Ag2Zn4Al3 (space group P3m1); r²SCAN; formation energy: 0.1 eV per atom
Zr4NbTe4 (space group I4/m); r²SCAN; states at Fermi level with spin-orbit coupling: 0.47 per eV per atom